Simulation summary

Task: estimate the PET-OMat-S (machine-learned potential) result for trigonal W<sub>2</sub>MoO<sub>9</sub> (P-3m1).
Answer: V/N 14 Å3/atom